Calculated properties

a fault with a vector of about [0.44 -0.38 0.5], which began as the Al-rich antiphase boundary on (2 1 0) with displacement vector 1/2[1 -1 1] in CsCl-type OsAl by DFT (r2SCAN) (remark: it slid to another displacement vector as it relaxed) -> excess volume per area (against the perfect crystal with as many atoms) 0.04 Å, minimum Al-Al distance 2.63 angstrom, closest Al-Os approach 2.51 angstrom, minimum Os-Os distance 2.62 angstrom